Computed values

| Formula | Space group | Case | Method | Remark | Result |
|---|---|---|---|---|---|
| beta-Si3N4 | P63/m | B on Si's site next to O on N's site, charge -1, spin 1/2, on the N site with 3 Si at a mean 1.74 Å, about C1 symmetry, nucleus: O with 2 Si at 1.63 to 1.64 Å, part of the defect, 2.71 Å from the atom with the most spin | r²SCAN on HSE06 geometries | this charge is never the stable one | quadrupole coupling eQVzz/h of ¹⁷O -5.16 MHz; net spin on the atom (in its Voronoi cell) 0.007 electrons |
| heavily tin-doped 3C-SiC (F-43m) with 1.56% carbon-site substitution (7.6×10²⁰ cm⁻³) | - | periodic dopants in charge state q = 0, undoped lattice parameters from r2SCAN, w/o SOC | LAK on r²SCAN geometries | the same calculation in HSE06 missed its lab check; other states lie between the host-like edges | theoretical change in the band gap on doping (between the host-like band edges) 0.093 eV |
| *Al(N(CH3)2)2I → *Al(N(CH3)2)2 + *I over θ-CuAl2(001) (Al-terminated) | - | - | r²SCAN+rVV10//rev-vdW-DF2 | the same calculation in rev-vdW-DF2 missed its lab check | activation barrier from the adsorbed reactant 0.83 eV; energy of the transition state relative to the gas-phase reactant -2.27 eV |
| SiH2OH/Ru(0001) | - | - | rev-vdW-DF2 | a bond is so stretched that an adsorbate may be little more than its pieces; some starts fell apart, so it may be short-lived | shortest bond from adsorbate Si to surface Ru 2.34 Å; shortest bond from adsorbate H to surface Ru 1.67 Å; O-H bond length within the adsorbate 0.97 Å; O-Si bond length within the adsorbate 1.64 Å; Si-H bond length within the adsorbate 1.84 Å |
| F2 adsorbed on hydroxylated monoclinic HfO2(-111), with 2.3 terminal OH, 2.3 bridging OH and 2.3 H2O per nm² | - | coverage 0.76 per nm², intact | HSE06-D3//r²SCAN+rVV10 | not checked against measurements; at best metastable, as a reacted form is lower in r2SCAN+rVV10 | adsorption energy (negative if bound) 0.09 eV |
| gas-phase dissociative ionization e⁻ + Cu(OiPr) → Cu + OiPr⁺ (rearranged) + 2 e⁻ | - | - | ωB97M-V//ωB97X-D3(BJ) | not checked against measurements; unsure, as CCSD(T) disagrees | thermochemical threshold energy at 0 K 8.20 eV |
| CaAu2Ge2 | I4/mmm, #139 | r2SCAN-relaxed structure | r²SCAN + Boltzmann transport with a constant mean free path | this method missed its lab check; the bands' parts of the mean Hall coefficient nearly cancel, so unequal scattering could change even its sign | apparent carrier density from the size of the mean Hall coefficient at 295 K 7.75 ×10²² cm⁻³; Hall mobility at 295 K per nm of mean free path 0.562 cm²/(V s) |
| monoclinic Ga2O3 | - | P_O, charge 0, spin 1/2, on the O site with 3 Ga at a mean 1.91 Å, about Cs symmetry, nucleus: O with 4 Ga at 1.85 to 2.18 Å, 2.89 Å from the atom with the most spin | PBEsol on HSE06 geometries | this charge is never the stable one | isotropic ¹⁷O hyperfine coupling a -15.5 MHz; axial ¹⁷O hyperfine coupling b (A∥ = a + 2b) -4.44 MHz; quadrupole coupling eQVzz/h of ¹⁷O -2.35 MHz; net spin on the atom (in its Voronoi cell) 0.027 electrons |
| antipolar Pbca polymorph of Hf0.5Zr0.5O2 containing 6.25% lanthanum in its cation sublattice and 3.12% fluorine in its anion sublattice | - | stress-free, Hf15Zr15La2O62F2 SQS supercell, one configuration | r²SCAN+rVV10 | - | volume per cation site 34.08 Å³ |
| gas-phase dissociative ionization e⁻ + SiMe(NH2) → SiMe + NH2⁺ + 2 e⁻ | - | - | r²SCAN-D4//ωB97X-D3(BJ) | not checked against measurements | thermochemical threshold energy at 0 K 15.41 eV |
| c-Si | - | Zn_Si-H_i, charge state 0, total spin 1/2, approximate point group C1 | r²SCAN on HSE06 geometries | probably depends on the cell's size | net spin on all the H atoms 0.01 electrons; net spin on all the Si atoms 0.90 electrons; net spin on all the Zn atoms 0.09 electrons |
| bare CoSi2(111), ending in a Si-Co-Si trilayer | - | S atom (in F3S; bonded to 3 F, and to Co of the surface) of reacted SF6 (split into F3S (on Co) and 3 × F (on Si)), coverage 0.91 per nm² | RPBE ΔSCF on r²SCAN+rVV10 geometries | its lab check passed, but had no case like this; other products may be lower | core-level S 2p3/2 binding energy (from the Fermi level, calibrated to one measured line) 167.32 eV |
| amorphous In-Zn oxide (In:Zn = 5:1) | - | H atom (neighbours In at 2.03 Å (which has 5 O), In at 2.12 Å (5 O); nearest O at 2.20 and 2.54 Å) with the most spin in its sphere at interstitial H (charge 0; as H on metal; nearest metals In at 2.0 Å, In at 2.1 Å, Zn at 3.1 Å, In at 3.2 Å and In at 3.5 Å) | LAK on r²SCAN geometries | a learned potential made the glass; the structure isn't a minimum in HSE06; this form is never the stable one in HSE06 | isotropic ¹H hyperfine coupling 817 MHz; principal ¹H hyperfine value (smallest in size) 815 MHz; principal ¹H hyperfine value (middle in size) 817 MHz; principal ¹H hyperfine value (largest in size) 819 MHz |
| ligand-exchange equilibrium [Sb(OH)4]⁻ + C3H4O4 ⇌ [Sb(C3H2O4)(OH)2(H2O)]⁻ + H2O in water | - | ligand, in any protonation state: malonate | ωB97M-V/SMD//B3LYP-D4 with no outer waters | not checked against measurements, and ωB97M-V/SMD's mean absolute error on binding constants is 8.1 log units | log10 of the equilibrium constant at 25 °C 10.5; standard Gibbs energy of reaction at 25 °C -60.1 kJ/mol |
| NO⁻ formation from Ir(CO)(NO) by gas-phase DEA with loss of neutral Ir(CO) | - | - | ωB97M-V//ωB97X-D3(BJ) | not checked against measurements; unsure, as CCSD(T) disagrees | thermochemical threshold energy at 0 K 1.93 eV |
| clean Ir(111) | - | reaction N2H4 → NHNH2* + H* (dissociative adsorption), surface supercell of 1.02 nm² | transition-state theory on rev-vdW-DF2//r²SCAN+rVV10 | r2SCAN+rVV10 missed its lab check on barriers | log10 of the rate constant of crossing the barrier in s⁻¹ (from the adsorbed state, 100 °C) 5.6; log10 of the rate constant of crossing the barrier in s⁻¹ (from the adsorbed state, 200 °C) 7.1; log10 of the rate constant of crossing the barrier in s⁻¹ (from the adsorbed state, 300 °C) 8.1; log10 of the rate constant of crossing the barrier in s⁻¹ (from the adsorbed state, 400 °C) 8.8 |